ordered Sr<sub>2.5</sub>Ca<sub>0.5</sub>Cd<sub>2</sub> (P4/mmm), +2% (001) biaxial strain | SevenNet-0 (machine-learned potential) | atomic volume: 37.6 Å3/atom